DFT results

| Crystal | Symmetry | Case | Theory | Formation energy [eV/atom] | expt. |
|---|---|---|---|---|---|
| ZnZrTe | P4/nmm | - | r2SCAN+D4 | -0.50 | - |
| NaSrYWO6 | F-43m | - | r2SCAN meta-GGA | -2.90 | - |
| ThIrSi | P-6m2 | - | r2SCAN meta-GGA | -1.03 | - |
| ordered GaSe0.75S0.25 | R3m | - | r2SCAN+rVV10 | -0.69 | - |
| Sc2TcH2 | I4/mmm | - | r2SCAN meta-GGA | -0.38 | - |
| UCo | I2_13 | - | r2SCAN meta-GGA | -0.13 | - |
| zirconium diiodide | R3m | - | r2SCAN+rVV10 | -1.02 | ZrI2 (phase not stated): formation enthalpy -259.41 kJ/mol (298 K) |
| NiPdH2 | I4_1/amd | - | r2SCAN meta-GGA | 0.01 | - |
| AlB2-type TaB2 | P6/mmm | - | DFT (PBEsol) | -0.72 | formation enthalpy -209.3 kJ/mol (298 K) |
| rock-salt lithium hydride | - | - | vdW-DF-cx | -0.45 | formation enthalpy -90.64 kJ/mol, or -0.4697 eV/atom (298 K, calorimetric) |
| DyAlO3 | P63/mmc | - | r2SCAN meta-GGA | -3.55 | DyAlO3 (perovskite, Pnma): formation enthalpy -1794.6 kJ/mol (298 K) |
| calcium bromide chloride | Pnma | - | r2SCAN+rVV10 | -2.54 | - |
| Lu2HgO2Cl4 | P-3m1 | - | r2SCAN meta-GGA | -2.50 | - |
| silver nitrate | R3c | - | r2SCAN meta-GGA | -0.30 | AgNO3 (Pbca): formation enthalpy -124 kJ/mol (298 K) |
| Si2B3O4N3 | Cm | nonmagnetic calculation | r2SCAN meta-GGA | -2.16 | - |
| La3Ni4Ga2 | C2/m | - | r2SCAN meta-GGA | -0.48 | - |
| Si8BAs | P1 | - | r2SCAN meta-GGA | -0.01 | - |
| Ru2Os6B10H | P-3m1 | - | r2SCAN meta-GGA | -0.23 | - |
| LiMn2CuAs2 | Ibam | - | r2SCAN meta-GGA | -0.45 | - |
| Na2TlTaSe4 | Fmm2 | - | r2SCAN meta-GGA | -1.01 | - |
| KOsInH6 | F-43m | - | r2SCAN meta-GGA | -0.02 | - |
| LiCoP | P4/nmm | - | DFT (PBE) | -0.68 | - |
| Rb2(BF4)(HF2) | R3m | - | r2SCAN+rVV10 | -2.89 | - |
| ScPt3H | Pm-3m | - | r2SCAN meta-GGA | -0.79 | - |